Within mBEEF, TiPd4 (space group I4/m) is found to have an electronic density of states near the Fermi level (within about 0.2 eV) of 0.976 states/eV per atom.